{"compound": "Mn at the Σ7 (111) twist grain boundary in fcc Cu", "system": "sitting substitutionally on Cu positions, solute excess counted as 0.86 solute atoms per nm²", "method": "PBEsol", "remark": "the solute changed the boundary's structure", "local magnetic moment on the Mn solute [μB]": 3.51}
{"compound": "HCl-covered Si(100), 1.7 molecules/nm² adsorbed on the clean p(2×2) buckled-dimer reconstruction", "system": "reaction HCl(g) → HCl(surface, split or whole), 1.18 nm^2 surface supercell", "method": "RPBE//r²SCAN+rVV10", "remark": "r2SCAN+rVV10 missed its lab check on metals", "cumulative average reaction energy up to this coverage, starting from zero [eV]": -2.35, "average ΔE of reaction over the coverage range from 0.8 per nm² to the present coverage [eV]": -2.39}
{"compound": "amorphous In-Ga-Zn oxide (In:Ga:Zn = 4:1:1)", "system": "Ga atom (bonded to 4 O; 2.37 Å from the defect) at an O vacancy holding two H (charge +2; as one H on metal and a hydroxyl; the missing O was bonded to 2 In, 1 Ga and 1 Zn; nearest metals In at 1.6 Å, Ga at 2.4 Å, In at 2.5 Å, Zn at 2.8 Å and In at 3.7 Å)", "method": "HSE06 on r²SCAN geometries", "remark": "such values missed their lab check; a learned potential made the glass", "⁷¹Ga quadrupole coupling C_Q (eQV_zz/h) [MHz]": 14.3}
{"compound": "wurtzite GaN with Hf on 18.8% of the cation sites and compensating vacancies on 6.25% of the cation sites", "system": "stress-free, one quasi-random Ga36Hf9N48 cell, lowest unconstrained path found for polarization reversal in 48 formula units", "method": "r²SCAN+rVV10", "saddle-point volume per cation site [Å3]": 24.33, "ratio of lattice constants c/a at the transition state": 1.612, "theoretical band gap E_g (at the transition state) [eV]": 1.37}
{"compound": "surface reaction CH₂CH(ads) + O(ads) → CH₂C(ads) + OH(ads) on Ni(111)", "method": "r²SCAN+rVV10//rev-vdW-DF2", "remark": "the same calculation in rev-vdW-DF2 missed its lab check", "reaction barrier referenced to the separately adsorbed reactants [eV]": 1.08}
{"compound": "a-In-Ga-Zn-O (In:Ga:Zn = 3:2:1) containing an O_i defect", "system": "at a site where it rests at charge 0 as a peroxide ion, with O bonded to In at 2.11 Å, In at 2.34 Å, In at 2.56 Å, and O bonded to In at 2.17 Å, In at 2.26 Å, In at 2.31 Å, Fermi level at the conduction band minimum, against ½O2", "method": "DD-PBE0", "remark": "a learned potential made the glass; not checked against measurements, and a related check on crystals missed; one site in one model", "energy required to form the defect in charge state 0 [eV]": 1.10}
{"compound": "dissociation of BHN(C(CH₃)(NCH(CH₃)₂))(CH(CH₃)₂)* into iPr-amd* and BH* on the Co(0001) surface", "system": "iPr-amd: N,N'-diisopropylacetamidinate", "method": "harmonic transition-state theory on r²SCAN+rVV10//rev-vdW-DF2", "remark": "the same calculation in rev-vdW-DF2 missed its lab check on barriers", "log10 of the reverse rate constant in s⁻¹ at 300 °C, per site at unit coverages": 9.1}
{"compound": "α-cristobalite SiO₂(101) terminated by 4.9 non-geminal single silanol groups per nm²", "system": "reaction O-H* + SiMe3Cl → O-SiMe2Cl* + CH4 (first ligand exchange), periodic surface cell, 1.63 nm²", "method": "rev-vdW-DF2//r²SCAN+rVV10", "remark": "not checked against measurements", "reactant adsorption energy (negative if bound) [eV]": -0.49, "reaction energy at the most stable site found, from separated reactants to separated products [eV]": -1.55}
{"compound": "the reaction AlH(CH3)Cl* → AlH(CH3)* + Cl* on Al-terminated θ-CuAl2(001)", "method": "rev-vdW-DF2", "length of the breaking Al-Cl bond in the transition state [Å]": 3.05, "ν_imag of the transition state (magnitude, slab frozen) [1/cm]": 16, "net atomic Bader charges summed over the adsorbate in the transition state [e]": -1.02, "zero-point vibrational energy correction to the forward reaction barrier [eV]": -0.02}
{"compound": "Si0.5Ge0.5(100)-(2×1), with one H on each dimer atom", "system": "surface Si atom (bonded to Si and Ge, and to 2 O of the adsorbate; 0.1 Å above the adsorbate-free surface's top heavy atom) beside reacted H2O2 (split into 2 × OH (on Si)), coverage 0.82 per nm²", "method": "PBEsol ΔSCF on r²SCAN+rVV10 geometries", "remark": "one random arrangement of the alloy; other products may be lower", "binding energy E_b of the silicon 2p3/2 level with respect to the vacuum level of the surface without adsorbates (calibrated to one measured line) [eV]": 105.47, "Si 2p3/2 binding energy shift relative to the substrate peak [eV]": 1.39}
{"compound": "Hf(MeCp)2Me(OMe) adsorbed on hydroxylated anatase TiO2(001), with 4.7 terminal OH per nm²", "system": "coverage 0.39 per nm², intact", "method": "r²SCAN+rVV10", "remark": "not checked against measurements; the real surface's reconstruction is left out", "adsorption energy, defined as E(adsorbate/surface) − E(surface) − E(free adsorbate) [eV]": -1.21}
{"compound": "a-In–Ga–Zn–O with cation ratio In:Ga:Zn = 2:3:1", "system": "O atom (bonded to 1 In and 2 Ga; 2.12 Å from the defect) at an O vacancy (charge +2; the missing O was bonded to 1 In, 2 Ga and 1 Zn; nearest metals Ga at 1.9 Å, Ga at 2.2 Å, Zn at 2.3 Å, In at 2.7 Å and Ga at 3.0 Å)", "method": "r²SCAN", "remark": "such values missed their lab check; a learned potential made the glass", "¹⁷O QCC (C_Q) [MHz]": 6.27, "η_Q": 0.16}
{"compound": "W(CO)₅ + HCl → WHCl(CO)₅ (gas phase, oxidative addition)", "method": "ωB97M-V//ωB97X-D3(BJ)", "Eckart tunnelling correction κ for the highest-energy TS at 100 °C": 1, "Eckart tunnelling correction κ for the highest-energy TS at 200 °C": 1, "Eckart tunnelling correction κ for the highest-energy TS at 300 °C": 1, "Eckart tunnelling correction κ for the highest-energy TS at 400 °C": 1}
{"compound": "AlH(CH₃)Br* on Al-terminated Al₃Ti(110)", "method": "rev-vdW-DF2", "C–H bond distance in the adsorbate [Å]": 1.10, "Al–H bond distance in the adsorbate [Å]": 1.83}
{"compound": "4H-SiC:Sn (P63mc, [Sn] = 1.0×10²¹ cm⁻³, 2.08% of Si sites)", "system": "neutral impurity under periodic boundary conditions, hexagonal-layer site surrounded by 4 C, site-symmetry group 3m, cell held at the undoped r2SCAN lattice, without spin-orbit coupling", "method": "TASK on r²SCAN geometries", "remark": "not checked against measurements; another form is close in energy, and other methods may prefer it", "electron–dopant scattering potential (rms matrix element × cell volume) for states 1.18 Å⁻¹ apart and 0.00 eV from the band edge [eV Å³]": 18}
{"compound": "Sn solute atom at the [001] symmetric tilt Σ5 (210) grain boundary in face-centred cubic Rh", "system": "areal solute density 1/0.81 nm⁻²", "method": "RPBE", "remark": "only its sign in r2SCAN was checked against measurements", "ΔW_sep per solute atom (Rice-Wang), solute at the most stable site of either fracture surface, negative for embrittlement [eV]": -1.13}
{"compound": "second transition state in the aqueous cleavage of the Si-N bond of Si(NHSiH3)2(NH2)-NH2 (a cluster model of silicon nitride) by F⁻", "system": "3 further explicit waters, etchant at 1 mol/L, associative path; at this point: H transfer", "method": "ωB97M-V/SMD//B3LYP-D4", "Wiberg bond index of the Si–N bond to the leaving group": 0.55, "IAO charge on the central Si atom [e]": 1.74, "leaving-nitrogen IAO charge [e]": -0.91}
{"compound": "amorphous oxide of In and Zn in the atomic ratio 1:1", "system": "metal atom (of those within 4 Å) whose 1s level changes most at an O vacancy (charge +2)", "method": "HSE06 ΔSCF on r²SCAN geometries", "remark": "not checked against measurements; a learned potential made the glass; without the cell's charged background, about 0.2 eV higher per unit of positive charge; some sites include a lasting rearrangement of the glass", "Zn 2p BE shift vs. the defect-free film's Zn mean (average of 9 Zn sites) [eV]": 0.50, "ΔE_B(Zn 2p) relative to the Zn average in the defect-free film (minimum of 9 Zn sites) [eV]": -0.05, "ΔBE(Zn 2p) relative to the Zn mean in the defect-free film (max of 9 Zn sites) [eV]": 1.00, "Zn 2p BE shift vs. the defect-free film's Zn mean (average of the 3 sites with 3 O as bonded neighbors) [eV]": 0.78, "Zn 2p BE shift vs. the defect-free film's Zn mean (average of the 6 sites with 4 O as bonded neighbors) [eV]": 0.36}
{"compound": "reaction NiCp(NO)(g) + 2 SiH3N(CH3)2(g) → NiSi2(s) + CpH(g) + 2 CH3NCH2(g) + 7/2 H2(g) + NO(g)", "method": "RPBE//rev-vdW-DF2", "remark": "this method missed its lab check, putting depositions too far uphill", "ΔE_rxn (electronic) [eV]": 2.42, "reaction Gibbs energy at 200 °C with all gaseous species at partial pressures of 1 bar [eV]": -0.76, "reaction Gibbs energy at 300 °C with all gaseous species at partial pressures of 1 bar [eV]": -1.33, "reaction Gibbs energy at 400 °C with all gaseous species at partial pressures of 1 bar [eV]": -1.90}
{"compound": "the reaction AlH2(acac)* → AlH(acac)* + H* on Al/Ir-terminated IrAl(110)", "system": "acac: acetylacetonate", "method": "optB88-vdW//rev-vdW-DF2", "remark": "the same calculation in rev-vdW-DF2 missed its lab check", "TS energy vs. gas-phase reactant [eV]": -3.35}
{"compound": "beta-Ga₂O₃", "system": "Ge replacing Ga (Ge_{Ga}), tetrahedrally coordinated Ga site, charge state +1, free-carrier scattering neglected, defect concentration 1 × 10²⁰ cm⁻³, directionally averaged", "method": "HSE06 (partly with r²SCAN force constants) + T-matrix and Boltzmann transport", "remark": "the same calculation in r2SCAN missed its lab check on dopants that give free carriers; the defect's scattering is probably a little low", "lattice thermal conductivity at 300 K with defect scattering from force-constant changes only [W m⁻¹ K⁻¹]": 15.8}
{"compound": "InMe3 adsorbed on fluorinated bixbyite Y2O3(111), with 3.1 bridging F per nm²", "system": "molecularly adsorbed at 0.52 per nm²", "method": "ωB97M-V//r²SCAN+rVV10", "remark": "not checked against measurements", "adsorption energy, defined as E(adsorbate/surface) − E(surface) − E(free adsorbate) [eV]": -1.78}
{"compound": "Si dangling bond (backed by one Ge, one O and one Si) with added O near the interface of HfO2/SiO2 on Si0.75Ge0.25(001) strained to Si", "system": "0.6 Å below interface 1 on the Si₀.₇₅Ge₀.₂₅ side, top SiO₂/Si₀.₇₅Ge₀.₂₅(001) interface", "method": "HISS", "remark": "one site in one model; the site was built around H, so may be tight; a lower structure may be missing; not checked against measurements", "binding energy of O relative to a free O atom (positive if bound), charge state 0 before and after binding [eV]": 5.12}
{"compound": "clean NiAl(110)", "system": "surface Al atom (bonded to 6 Ni and 2 Al, and to N of the adsorbate; 0.3 Å above the adsorbate-free surface's top heavy atom) beside intact adsorbed HNEt2, areal coverage of 1.08 per square nanometer", "method": "PBEsol ΔSCF on r²SCAN+rVV10 geometries", "remark": "its lab check passed, but had no case like this", "Al 2p3/2 binding energy shift relative to the substrate peak [eV]": 0.31}
{"compound": "one Na atom on free-standing pristine monolayer h-BN", "method": "rev-vdW-DF2 on r²SCAN+rVV10 geometries", "remark": "the same calculation in r2SCAN+rVV10 missed its lab check", "maximum binding energy over all sites, relative to the free atom (positive = bound) [eV]": 0.15, "transition-state energy for penetration relative to the free atom [eV]": 9.11}
{"compound": "m-HfO₂", "system": "N–H complex (Nᵢ–Hᵢ), charge +2, C1 symmetry, local vibrational mode: the highest of 4, mainly a stretch of N-H", "method": "r²SCAN", "remark": "the structure may be metastable in r2SCAN", "fraction of the mode's kinetic energy localized on the defect's H atom": 0.93, "fraction of the mode's kinetic energy localized on the defect's N atom": 0.07}
{"compound": "fluorine substituting for oxygen in amorphous InGaZnO₄", "system": "at an O site originally bonded to Ga at 1.93 Å, Zn at 1.95 Å, Ga at 1.97 Å, Fermi level at the conduction band minimum, against ½F2 and ½O2", "method": "r²SCAN", "remark": "a learned potential made the glass; not checked against measurements; one site in one model", "energy required to form the defect in charge state +1 [eV]": -1.84}
{"compound": "SnCl₂⁻ formation through loss of neutral H₂O in DEA to gaseous SnCl₂(OH₂)", "method": "PBE0-D3(BJ)//ωB97X-D3(BJ)", "remark": "not checked against measurements", "thermochemical threshold at 0 K [eV]": -0.97}
{"compound": "isolated Ru adatom on the single-layer W0.75Ru0.25/W(110) surface alloy", "method": "transition-state theory on RPBE with r²SCAN+rVV10's prefactor", "remark": "not checked against measurements; the added element's arrangement is assumed", "single-path hopping rate in the most favorable direction at 25 °C [s⁻¹]": 2.5e-05, "single-path hopping rate in the most favorable direction at 100 °C [s⁻¹]": 0.060, "single-path hopping rate in the most favorable direction at 250 °C [s⁻¹]": 420, "single-path hopping rate in the most favorable direction at 400 °C [s⁻¹]": 57000}
{"compound": "isolated neutral Fe–W atom pair", "system": "pair energy minus the sum of the isolated-atom energies, lowest state found", "method": "scalar-relativistic PBE0", "remark": "not checked against measurements; lacks spin-orbit coupling, which matters here", "interaction energy ΔE_int at 1 Å [eV]": 124.6, "interaction energy ΔE_int at 1.1 Å [eV]": 72.36, "interaction energy ΔE_int at 1.2 Å [eV]": 41.28, "interaction energy ΔE_int at 1.3 Å [eV]": 22.86, "interaction energy ΔE_int at 1.4 Å [eV]": 12.22, "interaction energy ΔE_int at 1.5 Å [eV]": 6.206}
{"compound": "gas-phase reaction Sn(OiPr)4 + HF → SnF(OiPr)3 + iPrOH", "method": "ωB97M-V//PBE0-D3(BJ)", "remark": "not checked against measurements", "ΔH_298K for the reaction [kJ mol⁻¹]": -24.1, "ΔG_r at 298 K and 1 bar [kJ mol⁻¹]": -45, "ΔG_r at 500 K and 1 bar [kJ mol⁻¹]": -60, "ΔG_r at 700 K and 1 bar [kJ mol⁻¹]": -76}
{"compound": "NH₂/NH-terminated amorphous Si₃N₄ (4.3 NH₂/nm², 4.3 NH/nm²)", "system": "reaction Mo(CO)6 → Mo(CO)5* + CO at a full inhibitor layer of acetylacetone (enol) (bound by Hacac + NH2* → C5H7O2* + NH3; 3.4 per nm²), 1.16 nm² surface unit cell, gas-phase pressure of 10 Pa", "method": "transition-state theory on ωB97M-V//r²SCAN+rVV10", "remark": "not checked against measurements; from a constrained structure, not a true saddle; its edge-sharing tetrahedra may be unusually reactive; one patch of a glass that a learned potential made; the slab has a lower form; with estimated vibrations", "common logarithm of the forward reaction rate coefficient (per second, from the adsorbed state) at 250 °C": -45.7}